Calculated properties

| crystal | space group | system | method | result |
|---|---|---|---|---|
| potassium tellurite | P3̄, trigonal | (0001) plane strained biaxially by -1.5% | PBEsol | lowest optical phonon at the zone centre (negative if imaginary) 71.04 cm⁻¹; mean electronic relative permittivity 2.948; long-wavelength refractive index (mean over directions) 1.717; birefringence (extraordinary less ordinary index) -0.064 |
| Ca1 Pd2 Si2 | I4/mmm, tetragonal | - | PW91 | density of states within about 0.2 eV of the Fermi level 0.516 states/eV per atom |